Computed values

Formula & Space group & Theory & B0 [GPa] \\
\hline
Nb6Mo5Ni & No. 71 & GGA-PBEsol & 225 \\